Computed values

Crystal & Space group & Method & Remark & Result \\
\hline
LiAlCl4 & P2_1/c, #14 & r2SCAN0 & - & energy of formation -1.95 eV/atom \\
TiAuZnSb & Cm, #8 & r2SCAN+rVV10 & the magnetic order is undecided & largest atomic moment 0.25 μB; magnetisation 0.00 T; size of the spin polarisation at Fermi level 0.00 %; lead of parallel spins over the best other order -0.2 meV per magnetic atom \\
SeBr2 & P42/mnm & AFQMC on cohesion (with the RPA's size correction) & - & cohesive energy by AFQMC 1.74 eV per atom; share of the cohesive energy that comes from correlation 94 % \\
SrSb2Te4 & C2/m, #12 & r²SCAN & - & volume 37.5 Å³/atom \\